Simulation summary

[ωB97M-V/SMD//B3LYP-D4 with no outer waters] [Ba(C4H4O6)(H2O)6] species in an aqueous medium, distorted tricapped trigonal prismatic, singlet, ligand bound by 2 alcohol OH and 1 carboxyl O, protonated at coordinated alcohol O ×2; ligand, in any protonation state: L-tartrate: HOMO energy = -9.670 eV, LUMO energy (may be a diffuse state) = 0.321 eV, continuum solvation energy = -353.0 kJ/mol, dipole moment = 30.81 D
[ωB97M-V/SMD//B3LYP-D4 with no outer waters] aqueous [Cu(C6H8N3O2)(H2O)], distorted trigonal planar, singlet, ligand bound by 1 amine N and 1 ring N, protonated at ring N; ligand, in any protonation state: L-histidinate: HOMO energy = -8.169 eV, LUMO energy (may be a diffuse state) = 0.630 eV, continuum solvation energy = -227.6 kJ/mol, dipole moment = 24.88 D
[ωB97M-V/SMD//B3LYP-D4 with no outer waters] aqueous [Pt(C2O4)2]²⁻, square planar, singlet, ligand bound by 4 carboxyl O; ligand, in any protonation state: oxalate: HOMO energy = -9.091 eV, LUMO energy (may be a diffuse state) = 0.789 eV, continuum solvation energy = -684.3 kJ/mol, dipole moment (about the center of mass) = 0.03 D
[ωB97M-V/SMD//B3LYP-D4 with no outer waters] [Ba(C2H4O7P2)(H2O)4]²⁻(aq), distorted capped trigonal prismatic, singlet, ligand bound by 3 phosphoryl O, protonated at alcohol O; ligand, in any protonation state: 1-hydroxyethane-1,1-diphosphonate: HOMO energy = -8.934 eV, LUMO energy (may be a diffuse state) = 0.403 eV, continuum solvation energy = -1171.8 kJ/mol, dipole moment (about the center of mass) = 38.21 D
[ωB97M-V/SMD//B3LYP-D4 with no outer waters] Au(C2H3N3)2⁺ (aq), linear, singlet, ligand bound by 2 ring N, protonated at ring N ×2; ligand, in any protonation state: 1,2,4-triazole: HOMO energy = -10.103 eV, LUMO energy (may be a diffuse state) = 1.041 eV, continuum solvation energy = -241.5 kJ/mol, dipole moment (about the center of mass) = 4.61 D
[ωB97M-V/SMD//B3LYP-D4 with no outer waters] [Co(C5H7O2)2(H2O)2] species in an aqueous medium, octahedral, quartet, ligand bound by 4 carbonyl O; ligand, in any protonation state: acetylacetonate: HOMO energy = -8.558 eV, LUMO energy (may be a diffuse state) = 0.702 eV, continuum solvation energy = -91.0 kJ/mol, dipole moment = 4.32 D
[ωB97M-V/SMD//B3LYP-D4 with no outer waters] [Ru(C2H8N2)3]³⁺(aq), octahedral, doublet, ligand bound by 6 amine N; ligand, in any protonation state: ethylenediamine: HOMO energy = -9.975 eV, LUMO energy (may be a diffuse state) = -1.353 eV, continuum solvation energy = -1655.4 kJ/mol, dipole moment (about the center of mass) = 0.05 D
[ωB97M-V/SMD//B3LYP-D4 with no outer waters] [Ce(C3H6NO2)(H2O)7]2+ cation in aqueous media, capped square antiprismatic, doublet, ligand bound by 1 amine N and 1 carboxyl O; ligand, in any protonation state: L-alaninate: HOMO energy = -8.904 eV, LUMO energy (may be a diffuse state) = 0.278 eV, continuum solvation energy = -985.9 kJ/mol, dipole moment (about the center of mass) = 19.14 D
[ωB97M-V/SMD//B3LYP-D4 with no outer waters] Fe(C2H7NO)(OH)(H2O)2⁺ (aq), distorted trigonal bipyramidal, quintet, ligand bound by 1 alcohol OH and 1 amine N, protonated at coordinated alcohol O; ligand, in any protonation state: ethanolamine: HOMO energy = -8.475 eV, LUMO energy (may be a diffuse state) = 0.586 eV, continuum solvation energy = -319.1 kJ/mol, dipole moment (about the center of mass) = 7.52 D
[ωB97M-V/SMD//B3LYP-D4 with no outer waters] aqueous [Sn(HPO4)(OH)(H2O)]⁻, distorted trigonal pyramidal, singlet, ligand bound by 1 phosphoryl O, protonated at phosphoryl O; ligand, in any protonation state: phosphate: HOMO energy = -9.424 eV, LUMO energy (may be a diffuse state) = 0.802 eV, continuum solvation energy = -360.2 kJ/mol, dipole moment (about the center of mass) = 20.81 D
[ωB97M-V/SMD//B3LYP-D4 with no outer waters] [Ti(C6H5O3)(OH)(H2O)3]2+ cation in aqueous media, distorted octahedral, singlet, ligand bound by 1 carbonyl O and 1 phenolic O; ligand, in any protonation state: maltolate: HOMO energy = -9.444 eV, LUMO energy (may be a diffuse state) = -0.878 eV, continuum solvation energy = -794.2 kJ/mol, dipole moment (about the center of mass) = 10.66 D
[ωB97M-V/SMD//B3LYP-D4 with no outer waters] [Zr(C2H4NO2)(C2H5NO2)(OH)(H2O)3]2+ cation in aqueous media, pentagonal bipyramidal, singlet, ligand bound by 1 amine N and 2 carboxyl O, protonated at amine N; ligand, in any protonation state: glycinate: HOMO energy = -10.568 eV, LUMO energy (may be a diffuse state) = 0.445 eV, continuum solvation energy = -989.7 kJ/mol, dipole moment (about the center of mass) = 29.15 D
[ωB97M-V/SMD//B3LYP-D4 with no outer waters] aqueous [Ti(C2O4)3]²⁻, distorted octahedral, singlet, ligand bound by 6 carboxyl O; ligand, in any protonation state: oxalate: HOMO energy = -10.265 eV, LUMO energy (may be a diffuse state) = -0.684 eV, continuum solvation energy = -608.9 kJ/mol, dipole moment (about the center of mass) = 0.07 D
[ωB97M-V/SMD//B3LYP-D4 with no outer waters] [RuO2(C2H3O2)(OH)(H2O)] species in an aqueous medium, trigonal bipyramidal, triplet, ligand bound by 1 carboxyl O; ligand, in any protonation state: acetate: HOMO energy = -10.297 eV, LUMO energy (may be a diffuse state) = -2.124 eV, continuum solvation energy = -83.5 kJ/mol, dipole moment = 4.77 D